Formula  Symmetry  Method  Remark  Result
rubidium lithium molybdenum oxide RbLiMoO₄  #9  r2SCAN meta-GGA  -  Rb 4p electron count per atom (filled states) 6.0; centroid of the occupied Rb 4p PDOS (E_VBM = 0) -8.11 eV; Mo 4d electron count per atom (filled states) 3.4; centroid of the occupied Mo 4d PDOS (E_VBM = 0) -3.06 eV; O 2p electron count per atom (filled states) 4.9; centroid of the occupied O 2p PDOS (E_VBM = 0) -1.36 eV
Ta-W-Mo compound Ta₈W₂Mo  #12  r2SCAN meta-GGA  metallic, and in good metals electrons carry most of the heat  bulk-to-shear modulus ratio 2.86; longitudinal sound velocity 4.45 km/s; transverse elastic wave velocity vt 2.17 km/s; average sound velocity 2.44 km/s; characteristic Debye temperature Θ 281 K; κL,min 0.73 W/mK
CuAgPSe₄  #82  r²SCAN+rVV10  -  DOS-weighted average of E − EF over occupied Se 4p states -2.97 eV
yttrium copper gold germanide Y₂CuAuGe₂  #156  r2SCAN meta-GGA  -  main component Vzz of the EFG tensor at Cu 2.64 ×10²¹ V/m²; copper electric field gradient (EFG) asymmetry parameter 0.00; Cu quadrupolar coupling constant CQ (absolute value) 14.1 MHz; highest NQR transition frequency for Cu 7.03 MHz
K3Ag2ZnF9  C2/m  r2SCAN meta-GGA  -  theoretical band gap Eg 0.06 eV
Hf-Zn-Al compound Hf₂Zn₃Al  #25  r2SCAN meta-GGA  -  mean Bader atomic volume of hafnium 15.8 Å³; mean Bader atomic volume of zinc 18.1 Å³; mean Bader atomic volume of aluminum 14.2 Å³
strontium magnesium sulfide Sr₂MgS₃  #164  r2SCAN meta-GGA  -  average electron effective mass 0.45 m0
barium hafnium zirconium selenide Ba₂HfZrSe₆  #225  HSE06 hybrid DFT  -  theoretical minimum direct band gap 0.78 eV; theoretical electronic band gap Eg with SOC included 0.66 eV; theoretical minimum direct band gap with spin-orbit coupling 0.66 eV
strontium yttrium gold silicide SrYAuSi₃  #69  r2SCAN meta-GGA  -  plasma energy 3.22 eV; rms Fermi velocity ⟨v_F²⟩^(1/2) 4.56 ×10⁵ m/s; ρ0λ product 23.0 ×10⁻¹⁶ Ω m²; smallest intraband plasma frequency 2.78 eV; largest intraband plasma frequency 3.78 eV; ρ0λ along the best axis 16.7 ×10⁻¹⁶ Ω m²
potassium sodium iodide K₂NaI₃  #71  r²SCAN+SOC  -  VB spin splitting 0.00 meV; valence-band linear Rashba/Dresselhaus spin-splitting coefficient 0.00 eV Å; conduction-band spin splitting Δc 0.00 meV; coefficient α of the linear-in-k spin splitting in the conduction band 0.00 eV Å
CsMnRu2O8  P-1  r2SCAN meta-GGA  -  electron mass 14° off the [1−10] direction 2.6 m0; electron mass 12° off the [110] direction 5.4 m0; out-of-plane (⊥ ab) electron effective mass m* 46 m0
BiTe₂Br₄  #2  r²SCAN+rVV10  -  centroid of the occupied Te 5p PDOS (E_VBM = 0) -2.33 eV; Br 4p electron count per atom (filled states) 5.4; centroid of the occupied Br 4p PDOS (E_VBM = 0) -1.65 eV
cubic PbVO3  Pm-3m  r²SCAN+U  -  Pb 6s electron count per atom (filled states) 1.9; DOS-weighted average of E − EF over occupied Pb 6s states -6.87 eV; Pb 6p electron count per atom (filled states) 0.8; DOS-weighted average of E − EF over occupied Pb 6p states -5.17 eV; V 3d electron count per atom (filled states) 3.0; DOS-weighted average of E − EF over occupied V 3d states -4.03 eV
Ag5Zn2Al5  C2/m  r2SCAN meta-GGA  -  electronic density of states at the Fermi level N(EF) 0.27 per eV per atom
strontium calcium vanadium oxide SrCa₂V₂O₈  #166  HSE06 hybrid DFT  -  theoretical band gap Eg 5.07 eV
Co5Ni7  Cmmm  r2SCAN meta-GGA  -  volume 10.6 Å³ per atom